Computed values

compound	functional	result
Mo(CH3C(CH2)(CH3)N)((CH3)3CN) adsorbed on Mo(321)	rev-vdW-DF2	shortest adsorbate-surface Mo-Mo bond length 2.42 Å; minimum adsorbate–surface C–Mo distance 2.28 Å; minimum adsorbate–surface H–Mo distance 2.16 Å; minimum adsorbate–surface N–Mo distance 2.10 Å; maximum C-C bond length within the adsorbate 1.55 Å; longest intra-adsorbate Mo-N bond length 2.06 Å
MoNF3 adsorbed on the Mo/N-terminated (001) surface of β-Mo2N	rev-vdW-DF2	shortest adsorbate-surface Mo-Mo bond length 2.72 Å; minimum adsorbate–surface F–Mo distance 2.10 Å; minimum adsorbate–surface N–Mo distance 2.02 Å; longest intra-adsorbate Mo-F bond length 2.19 Å; d_Mo–N of the adsorbed species 1.75 Å